Computed values

Calculations on the neutral point defect V$_{Te}$ in hexagonal gallium monotelluride (P6$_{3}$/mmc) (Te-rich growth conditions) with r²SCAN+rVV10 yield a formation enthalpy of 2.95 eV.